Computed values

DFT-PBEsol predicts that Ta3Nb2Si4C [Imm2] has an E<sub>form</sub> of -0.2 eV/atom.

DFT-HSE06 predicts that N substituting for O (3-fold site) in Na2CrO4 [Cmcm] (12.5% N) (remark: doubtful) has a calculated largest energy gap near the Fermi level of 1.697 eV.

r²SCAN+rVV10 gives Hf<sub>4</sub>CN<sub>3</sub> [Cmmm, #65] a density of states within about 0.4 eV of the Fermi energy of 0.243 states/eV per atom.

DFT-r2SCAN predicts that the (001) surface of VW2Si6 [Immm] (9.5 Å film) (remark: doubtful: it includes the strain energy of another functional's geometry) has a surface energy σ of 3.0 J/m².

DFT-PBE predicts that the (100) surface of In5P4As [Imm2] (6.4 Å film) has a mean nearest-neighbor separation of 2.567 Å, a height difference between the highest and lowest nuclei in the film of 4.882 Å and a shortest interatomic distance of 2.538 Å.

DFT-PBEsol gives a S-for-N substitution in Ga<sub>2</sub>NAs [R3m, #160] (sublattice concentration 1/7) a density of states within about 0.4 eV of the Fermi energy of 0.138 states/eV per atom.

PET-OMat-S (machine-learned potential) predicts that a neutral vacancy on the Ge sublattice in rutile germanium dioxide (germanium-rich, 24 atoms/cell) has a defect formation energy of 11.0 eV.

DFT-PBE predicts that a (0001) slab of hexagonal gadolinium oxide [P-3m1, #164] (slab thickness = 6.0 Å) has a surface energy σ of 0.7 J/m².

DFT-PBEsol predicts that a (10-10) slab of CrTaC<sub>2</sub> [R-3m, #166] (slab thickness = 5.3 Å) has a net magnetization of 0.1 Bohr magnetons per atom.

DFT-PBEsol gives a neutral vacancy on the Ge sublattice (next to 4 Si) in SnGeSi [P3m1, #156] (pure-element reservoirs, 24-atom supercell) a defect formation energy of 1.8 eV.

PBE+D3(BJ) gives Nb2Mo2S5Se3 [P3m1] an E<sub>form</sub> of -0.9 eV/atom.

DFT-HSE06 predicts that a 2D sheet of Sc<sub>2</sub>Ge<sub>2</sub>Se<sub>5</sub> [P-3m1, #164] (layer count 1) has a valence band maximum below the vacuum level of 6.4 eV.